DFT results

When Y2NbPt9 (P4/mmm) is calculated with DFT (r2SCAN), the average Bader charge of Y is 1.80 e, the average Bader charge of Nb is 1.75 e and the average Bader charge of Pt is -0.60 e.

When Cs3NpRb2S6 (No. 12) is calculated with r2SCAN+rVV10, the average Bader charge of Cs is 0.79 e, the average Bader charge of Rb is 0.80 e, the average Bader charge of Np is 2.03 e and the average Bader charge of S is -1.00 e.

When AtCl6Se6W (No. 2) is calculated with r2SCAN+rVV10, the average Bader charge of W is 2.30 e, the average Bader charge of Se is 0.09 e, the average Bader charge of At is 0.29 e and the average Bader charge of Cl is -0.52 e.

We ran r2SCAN+U on F4FeNa (No. 14) and found that its average Bader charge of Na is 0.92 e, its average Bader charge of Fe is 2.15 e and its average Bader charge of F is -0.77 e.

When AgCrO6Te (No. 9) is calculated with DFT (r2SCAN), the average Bader charge of Ag is 1.13 e, the average Bader charge of Cr is 2.07 e, the average Bader charge of Te is 3.38 e and the average Bader charge of O is -1.10 e.

We ran r2SCAN+rVV10 on BiLa6P2Se3 (No. 12) and found that its average Bader charge of La is 1.60 e, its average Bader charge of Bi is -1.55 e, its average Bader charge of P is -1.88 e and its average Bader charge of Se is -1.44 e.

We ran DFT (r2SCAN) on Cu3Fe2Pd4 (No. 12) and found that its average Bader charge of Fe is 0.73 e, its average Bader charge of Pd is -0.44 e and its average Bader charge of Cu is 0.09 e.

We ran r2SCAN+rVV10 on Y4PTe2S (P2/m) and found that its average Bader charge of Y is 1.70 e, its average Bader charge of P is -2.19 e, its average Bader charge of Te is -1.43 e and its average Bader charge of S is -1.76 e.

We ran DFT (r2SCAN) on MnNi14Al (P4/mmm) and found that its average Bader charge of Mn is 0.69 e, its average Bader charge of Ni is -0.20 e and its average Bader charge of Al is 2.04 e.

When C7H5F2NO2 (P212121) is calculated with r2SCAN+rVV10, the average Bader charge of C is 0.38 e, the average Bader charge of H is 0.30 e, the average Bader charge of O is -1.01 e, the average Bader charge of N is -0.75 e and the average Bader charge of F is -0.69 e.

When CsRaSe4V (No. 11) is calculated with r2SCAN+rVV10, the average Bader charge of Cs is 0.82 e, the average Bader charge of Ra is 1.50 e, the average Bader charge of V is 1.43 e and the average Bader charge of Se is -0.93 e.

We ran r2SCAN+rVV10 on Gd2I2Te (No. 166) and found that its average Bader charge of Gd is 1.53 e, its average Bader charge of Te is -1.61 e and its average Bader charge of I is -0.72 e.

When In6Mg12Ru (No. 148) is calculated with DFT (r2SCAN), the average Bader charge of Mg is 1.30 e, the average Bader charge of Ru is -2.91 e and the average Bader charge of In is -2.11 e.

When CoGa2Zr2 (No. 12) is calculated with DFT (r2SCAN), the average Bader charge of Zr is 1.46 e, the average Bader charge of Co is -1.04 e and the average Bader charge of Ga is -0.94 e.

When Ca2GaIr2Zn3 (No. 8) is calculated with DFT (r2SCAN), the average Bader charge of Ca is 1.39 e, the average Bader charge of Ir is -1.49 e, the average Bader charge of Zn is 0.03 e and the average Bader charge of Ga is 0.10 e.

We ran DFT (r2SCAN) on MgNi4P3 (No. 123) and found that its average Bader charge of Mg is 1.68 e, its average Bader charge of Ni is 0.05 e and its average Bader charge of P is -0.63 e.

When Ca2Ge4Pd3Zn (No. 115) is calculated with DFT (r2SCAN), the average Bader charge of Ca is 1.43 e, the average Bader charge of Pd is -0.81 e, the average Bader charge of Zn is 0.15 e and the average Bader charge of Ge is -0.15 e.

We ran r2SCAN+rVV10 on TlGa4I5 (Immm) and found that its average Bader charge of Tl is 0.56 e, its average Bader charge of Ga is 0.55 e and its average Bader charge of I is -0.56 e.

When CoGeIrZn (No. 216) is calculated with DFT (r2SCAN), the average Bader charge of Co is 0.17 e, the average Bader charge of Ir is -1.09 e, the average Bader charge of Zn is 0.52 e and the average Bader charge of Ge is 0.40 e.

We ran DFT (r2SCAN) on Au12GaMg3 (No. 123) and found that its average Bader charge of Mg is 1.65 e, its average Bader charge of Au is -0.47 e and its average Bader charge of Ga is 0.67 e.

When Sr4TeS3 (R-3m) is calculated with r2SCAN+rVV10, the average Bader charge of Sr is 1.51 e, the average Bader charge of Te is -1.44 e and the average Bader charge of S is -1.53 e.

We ran DFT (r2SCAN) on Mg5SnZn2 (No. 140) and found that its average Bader charge of Mg is 1.44 e, its average Bader charge of Zn is -2.19 e and its average Bader charge of Sn is -2.84 e.

We ran DFT (r2SCAN) on AgAuSn2 (No. 11) and found that its average Bader charge of Ag is -0.13 e, its average Bader charge of Au is -0.83 e and its average Bader charge of Sn is 0.48 e.

We ran DFT (r2SCAN) on AlCu2LaMg (No. 119) and found that its average Bader charge of La is 1.46 e, its average Bader charge of Mg is 1.44 e, its average Bader charge of Cu is -1.56 e and its average Bader charge of Al is 0.23 e.